DFT results

formula	symmetry	system	method	remark	defect formation enthalpy ΔHf [eV]
IrTaSr	P4/nmm	neutral Va_{Ta}, 24 atoms per supercell, pure elements as reference	r²SCAN	-	2.61
Al4Ga4N7P	Cm	neutral P_{Ga} (site 3 of 4), 32 atoms per supercell, pure elements as reference	MACE-MPA-0 (machine-learned potential)	-	1.75
TaNbMo5P7	P3m1	neutral H interstitial, 42-atom cell, from the pure elements	r2SCAN+SOC	-	0.00
InZn2Rh4Mg	P4/mmm	neutral In_{Zn} (site 2 of 2), 32 atoms per supercell, pure elements as reference	r²SCAN	-	-0.34
Hf4C3S	R-3m	neutral H_{i}, 32 atoms per supercell, pure elements as reference	r2SCAN-L	doubtful: it includes the strain energy of another functional's geometry	1.13
AuCaBa2	P4/mmm	neutral Ca_{i}, 32 atoms per supercell, pure elements as reference	r²SCAN	-	1.51
TiCsTe2	C2/c	neutral Te_{Ti}, 32 atoms per supercell, pure elements as reference	r2SCAN+D3(BJ)	doubtful: it includes the strain energy of another functional's geometry	2.72
Al3Co2Ru	P4/mmm	neutral Va_{Co}, 24 atoms per supercell, pure elements as reference	HSE06	doubtful: it includes the strain energy of another functional's geometry	1.29